{"compound": "Ni5GeAs2", "system": "(001) film, about 11 Å thick (on the ordered crystal's own axes), with Bi for the outermost As", "method": "DFT (LDA)", "workfunction [eV]": 4.28}
{"compound": "InSiTe3", "system": "Ga substituting for Si in a sheet, 1 in 6", "method": "r2SCAN+rVV10", "workfunction [eV]": 5.56}